Calculated properties

Calculations on KRbSiF₂Cl₄ (Cm, #8) with r²SCAN+D3(BJ) (remark: doubtful: it includes the strain energy of another functional's geometry) yield a formation energy referenced to the C2/m phases of Rb₂SiF₂Cl₄ and K₂SiF₂Cl₄ of 3.511 meV atom⁻¹. With AM05, we obtain for YSc₂InN₄ (Pmmm, #47) (remark: doubtful: it includes the strain energy of another functional's geometry) a formation energy of -1.29 eV per atom.